{"formula": "gas-phase abstraction Co(EtCp)2 + OH → Co(cyclo[C(CHCH3)CHCHCHCH])(EtCp) + H2O", "xc": "ωB97M-V//ωB97X-D3(BJ)", "remark": "this method missed its lab check on transition metals' reaction enthalpies", "reaction enthalpy at 298 K [kJ/mol]": -127.7, "Gibbs energy of reaction at 100 °C and 1 bar [kJ/mol]": -135.2, "Gibbs energy of reaction at 200 °C and 1 bar [kJ/mol]": -136.6, "Gibbs energy of reaction at 300 °C and 1 bar [kJ/mol]": -137.9, "Gibbs energy of reaction at 400 °C and 1 bar [kJ/mol]": -139.1}
{"formula": "the gas-phase ligand exchange MoF5 + AlH(CH3)2 → MoHF4 + Al(CH3)2F", "xc": "PW6B95-D3(BJ)//ωB97X-D3(BJ)", "remark": "not checked against measurements", "reaction enthalpy at 298 K [kJ/mol]": -107.4}